Computed values

PBEsol on rescaled r2SCAN geometries predicts that a free-standing 1.84 nm thick (010) film of nickel monosilicide (space group Pnma, orthorhombic) (slab of 11 atomic layers, ordered F adlayer (3.5 atoms/nm²) on the top surface, 300 K, transport along [100]) (remark: not checked against measurements) has a width-normalized ballistic conductance of 12.8 G₀/nm, a ballistic Landauer conductance per cross-sectional area G/A of 0.541 ×10¹⁵ S/m², an area-normalized ballistic conductance relative to bulk of 0.827, an electrical conductivity normalized to the bulk value for the same constant relaxation time of 0.594 and a ballistic conductance normalised by that of the bare film for the same transport direction of 0.881.

RPBE on rescaled r2SCAN geometries predicts that a free-standing 2.45 nm thick (111) film of CoSi2 (space group Fm-3m) (24 atomic layers, both faces Si-terminated and cut 0.77 Å above the next Co layer, 300 K, current along [1-21]) (remark: not checked against measurements) has a Sharvin conductance per unit width with E_F shifted by -0.2 eV of 26.0 G₀/nm, a Sharvin conductance per unit width with E_F shifted by -0.1 eV of 23.8 G₀/nm, a Sharvin conductance per unit width with E_F shifted by +0.1 eV of 22.9 G₀/nm and a Sharvin conductance per unit width with E_F shifted by +0.2 eV of 20.4 G₀/nm.